Computed values

Calculations on Y$_{2}$NiIr$_{3}$ (R-3m, #166) with r2SCAN yield a density of 13.16 g/cm3, a decomposition energy ΔE$_{d}$ (compound minus competing phases) of -13 meV atom⁻¹, a crystal binding energy relative to isolated atoms of 6.50 eV atom⁻¹ and a density of states at the Fermi level of 0.65 per eV per atom.
Calculations on HfCuSi (Pnma, #62) with r2SCAN yield an elastic shear modulus of 95 GPa and a Young's modulus of elasticity of 239 GPa.
Calculations on hexagonal Fe$_{3}$Sn (0001) (slab: large) with RPBE yield an E$_{ad}$ of O using RPBE of -0.33 eV.
With r²SCAN+rVV10, we obtain for Ge$_{8}$Se$_{7}$S (P-1, #2) (orbitals: Ge S Se) an ionisation energy of a free-standing layer of 5.08 eV, a vacuum level difference across the freestanding monolayer of 0.00 eV, a calculated bandgap difference ΔE$_{g}$ (isolated layer minus bulk crystal) of 0.62 eV, an areal magnetization of an isolated monolayer of 0 μB per nm² and an E$_{exf}$ per unit area of 29.7 meV Å⁻².
Calculations on InTi$_{4}$Se$_{8}$ (R-3m, #166) with r²SCAN+rVV10 yield a compression modulus of 33 GPa.
Calculations on Bi$_{7}$MnV$_{8}$O$_{32}$ (P1, #1) with r2SCAN yield a V/N of 13.3 Å3/atom.
With r²SCAN+U, we obtain for α-Co$_{2}$P$_{2}$O$_{7}$ a density of 3.98 g/cm3 and a decomposition energy ΔE$_{d}$ (compound minus competing phases) of -14 meV atom⁻¹.
With the study of adsorption in HSE06+D4 (starting from r²SCAN's structures), we obtain for CaCu$_{6}$Ge$_{2}$ (001) (P4/mmm, #123) an energy of adsorption of COOH from the D4-corrected HSE06 hybrid functional of -1.55 eV, a HSE06+D4 adsorption energy difference (COOH minus HCOO) of 1.84 eV and an energy of adsorption of HCOO from the D4-corrected HSE06 hybrid functional of -3.39 eV.